GaNaGeO4 [I-4, No. 82] was studied in r2SCAN meta-GGA, where its hole conductivity effective mass (directional harmonic mean) equals 2.620 m_0.